Simulation summary

La2S3 in Pnma by G0W0@r2SCAN (with r2SCAN's spin-orbit coupling added) => computed direct QP gap (G₀W₀+SOC) 2.07 eV, computed G₀W₀+SOC gap difference E$_{g}$(direct) − E$_{g}$(fundamental) 0.00 eV
monoclinic RbAgHfTe$_{3}$ in P2$_{1}$/m, no. 11 by G0W0@r2SCAN (with r2SCAN's spin-orbit coupling added) => computed direct QP gap (G₀W₀+SOC) 0.95 eV, computed G₀W₀+SOC gap difference E$_{g}$(direct) − E$_{g}$(fundamental) 0.04 eV